Computed values

Calculations on electrons in Ca3Rh(CN)3 (P63/m) with r2SCAN with spin–orbit coupling (remark: The undoped crystal's own electrons and holes change the coefficient by 10 μV/K or more up to 10¹⁹ per cm³ at 900 K, and the second set's often at heavier doping and lower temperature too. Those values hang on the gap, and on giving electrons and holes the same relaxation time. r2SCAN usually makes a gap too narrow. HSE06 gives these bands a gap of 1.29 eV) yield a Seebeck coefficient at 900 K (doping 1e+18 per cm³) of -386 μV/K, a Seebeck coefficient at 900 K (doping 1e+19 per cm³) of -400 μV/K, a Seebeck coefficient at 900 K (doping 1e+20 per cm³) of -228 μV/K and a Seebeck coefficient at 900 K (doping 1e+21 per cm³) of -78 μV/K. Calculations on valence-band holes in Ag₂CdSiTe₂Se₂ (C2) with HSE06 with spin–orbit coupling yield a highest power factor over relaxation time (300 K) of 15 ×10¹⁰ W/(m K² s), a highest power factor over relaxation time (600 K) of 37 ×10¹⁰ W/(m K² s) and a highest power factor over relaxation time (900 K) of 52 ×10¹⁰ W/(m K² s). With r2SCAN, we obtain for BaYCuS3 (Cmcm) a band gap's slope at 300 K (by thermal expansion) of 0.04 meV/K, a band gap's zero point shift (by thermal expansion) of 6 meV and a band gap's shift at 300 K (by thermal expansion) of 15 meV. With r2SCAN, we obtain for YScO3 (Pnma) (at 600 K) a cubic forces at classical thermal displacements percent of harmonic of 19, a four phonon percent of heat carrying phonons scattering of 24 and a tunnelling percent of conductivity of 38. With r2SCAN, we obtain for Ba₄PdTi₂O₁₀ (Cmce) an isochoric specific heat at 298 K of 0.377 J/(g K). With r2SCAN+U and HSE06, we obtain for Mn₃V₂O₈ (Cmce) a highest polar longitudinal frequency of 902 cm-1. Calculations on K₃ZnH₅ (I4/mcm) with HSE06 yield an electronic permittivity of 2.81, a refractive index of 1.68, a birefringence of 0.018, a reflectance below the gap of 0.064 and an electronic polarisability of 13.9 Å³ per formula unit. Calculations on double perovskite Mn₂FeSbO₆ (at 600 K) with r2SCAN+U yield a lattice thermal conductivity of 2.0 W/(m K), an isotopically pure lattice thermal conductivity of 2.0 W/(m K), a lattice thermal conductivity in 100 nm grains of 1.8 W/(m K), a lattice thermal diffusivity of 0.56 mm²/s, an isochoric heat capacity of 3.57 MJ/(m³ K) and a heat capacity weighted anharmonic linewidth percent of frequency of 7.7.